Simulation summary

According to DFT-PBEsol, Sr2HfBiO6 (space group R3) (cell parameters taken from Ca2HfBiO6) has an average distance from each atom to its closest neighbor of 2.123 Å and a Sr-site bond length averaged over the 6 nearest neighbours of 2.548 Å.
At the DFT-r2SCAN level, RbGaBiH (space group P3m1) shows a shear modulus (VRH average) of 15.13 GPa, a Young's modulus E in the Hill approximation of 37.52 GPa, an elastic stiffness c11 of 62.31 GPa, an elastic stiffness c12 of 19.20 GPa, an elastic stiffness c13 of 11.45 GPa and an elastic stiffness c33 of 27.48 GPa.
At the DFT-r2SCAN level, Zr2C (space group P-3m1) (cell parameters taken from Ti2C) shows a DOS near E_F (about ±0.2 eV) of 0.655 states/eV per atom and an average electron speed at the Fermi level of 3.889 10⁵ m/s.
According to DFT-PBEsol, Hf3In (space group P63/mmc) has an atomic volume of 21.0 Å³ per atom.